Computed values

Q: What does r2SCAN+D3(BJ) give for C3H12AlN (#160) (+3.6% biaxial strain in the (11-20) plane, other dimensions held) (remark: doubtful)?
A: The hole eff. mass (directional harmonic avg.) is 3.748 m_e.

Task: estimate the DFT-PBEsol result for Y6O6TeS2 (#162) (on the lattice of Sm6O6TeS2).
Answer: hole eff. mass (directional harmonic avg.) 0.687 m_e